Simulation summary

Within r2SCAN+rVV10, AgBa2IO6 (I4/m) is found to have a ρ_calc of 6.71 g/cm³, an energy relative to competing phases of -24 meV per atom and a cohesive energy of 4.35 eV atom⁻¹.

Within r2SCAN+rVV10, UO2(OH)2·2H2O (P21/c) is found to have a ρ_calc of 3.94 g/cm³, an energy relative to competing phases of 41 meV per atom and a cohesive energy of 4.55 eV atom⁻¹.

AlRuCl7 (P-1) was studied in r2SCAN+rVV10, where its ρ_calc equals 2.90 g/cm³, its energy relative to competing phases equals 52 meV per atom and its cohesive energy equals 3.39 eV atom⁻¹.

Within r2SCAN+rVV10, CaCO3 (P-1) (no spin) is found to have a ρ_calc of 2.83 g/cm³ and a cohesive energy of 6.16 eV atom⁻¹. As measured, CaCO3 (R-3c) has a density of 2.7 g/cm³ (298 K) and a cohesive energy of 2850 kJ/mol (standard enthalpy of atomisation).

Na4SnS4 (P-421c) was studied in PBE, where its ρ_calc equals 2.55 g/cm³, its energy relative to competing phases equals -30 meV per atom and its cohesive energy equals 3.17 eV atom⁻¹. In experiments on it, the density is 2.637 g/cm³ (tetragonal, calculated from X-ray cell).

PaNiP (P63/mmc) was studied in r2SCAN, where its ρ_calc equals 10.61 g/cm³, its energy relative to competing phases equals 9 meV per atom, its cohesive energy equals 5.97 eV atom⁻¹ and its DOS(EF) equals 0.35 per eV per atom.

Within r2SCAN, Hf3Co4NiB2 (P4/mbm) is found to have a ρ_calc of 11.51 g/cm³, an energy relative to competing phases of 48 meV per atom, a cohesive energy of 6.00 eV atom⁻¹ and a DOS(EF) of 0.36 per eV per atom.

Ca4CdZnS4 (I4/mmm) was studied in r2SCAN+rVV10, where its ρ_calc equals 3.28 g/cm³, its cohesive energy equals 4.19 eV atom⁻¹ and its DOS(EF) equals 0.097 per eV per atom.

Within PBE, KYTe2 (R-3m) is found to have a ρ_calc of 4.41 g/cm³ and a cohesive energy of 3.89 eV atom⁻¹.

Within r2SCAN, ScB3C (Cmmm) is found to have a ρ_calc of 3.03 g/cm³, an energy relative to competing phases of 423 meV per atom, a cohesive energy of 6.19 eV atom⁻¹ and a DOS(EF) of 0.46 per eV per atom.

Within r2SCAN, L11 PtCu (R-3m) is found to have a ρ_calc of 15.77 g/cm³, an energy relative to competing phases of -24 meV per atom, a cohesive energy of 4.97 eV atom⁻¹ and a DOS(EF) of 0.38 per eV per atom. In the lab, PtCu (hongshiite, R-3m) shows a density of 15.75 g/cm³.

Within r2SCAN, Rb2Ca(SeO3)2 (R-3m) is found to have a ρ_calc of 3.98 g/cm³, an energy relative to competing phases of -23 meV per atom and a cohesive energy of 4.15 eV atom⁻¹.